Formula	Space group	Functional	ΔE (vs. P31c phase) [meV atom⁻¹]
willemite-II silicon nitride	No. 220	SevenNet-0 (machine-learned potential)	91.83